Calculated properties

Crystal; Symmetry; System; Functional; Remark; Result; experiment
gallium selenide; -; atomically thin sheet; PBE; -; lowest zone-center optical phonon frequency (negative if imaginary) 55.62 cm^-1; -
In3Mg; I4/mmm; -; PBE+D3(BJ); -; volume per atom 24.0 Å3/atom; -
MnPtNi2; Pmm2; +2% biaxial strain in the (001) plane; PBEsol; -; volume per atom 12.6 Å3/atom; -
C15 Al2Sc; -; -; PET-OMat-S (machine-learned potential); -; "aggregate compressional wave velocity V_P 7.810 km/s; transverse wave speed c_T in a polycrystalline solid 4.889 km/s; Debye temperature from elastic wave velocities 609.4 K"; -
ordered GaP0.6As0.4; R3m; +1% uniaxial deformation along [0001]; PBE+D3(BJ); -; theoretical direct gap E_g,dir 1.203 eV; GaP0.6As0.4 (alloy, F-43m): smallest direct gap 2.16 eV (polycrystal, 1e+17 carriers per cm³, 300 K, electroreflectance)
TiZrBa2O6; P4/mmm; 8 GPa; rigid-ion Morse (force field); -; volume per atom 13.2 Å3/atom; -
TaBe12; I4/mmm; ε_biax = +3% in the (100) plane; PBEsol; -; "c lattice constant 4.325 Å; density 4.056 g/cm^3; mean distance to the closest neighbouring atom 2.195 Å; minimum first-shell distance around Ta 2.549 Å; longest Ta–X distance (X = first-shell neighbor) 2.831 Å; out-of-plane strain ε_⊥ for the (100) orientation -0.497 %"; "unstrained TaBe12 (I4/mmm): density 4.18 g/cm³ (given as specific gravity); unstrained TaBe12 (ThMn12 type, I4/mmm): a = 7.334, c = 4.267 Å"
HfZr2Nb2N5; Cm; -3% uniaxial strain along [010]; PBEsol; -; volume per atom 11.1 Å3/atom; -
Pb3CoS4; Cmmm; -; SevenNet-0 (machine-learned potential); not the ground state; E_form -0.28 eV per atom; -
Zn2FeSi; Fm-3m; at 12 GPa; PBE; -; volume per atom 12.3 Å3/atom; -
silicon disulfide; P21/c; -; PET-OMat-S+D3(BJ) (machine-learned potential); -; energy relative to the Ibam phase -5.91 meV/atom; -
AlCoSm; Pnma; -; PBE; -; E_form -0.39 eV per atom; -